Calculated properties

Q: What does r2SCAN+D3(BJ) give for monoclinic SbBiTe₃ in C2/m?
A: The mean distance from the Bi site to its 5 nearest neighbours is 3.129 Å.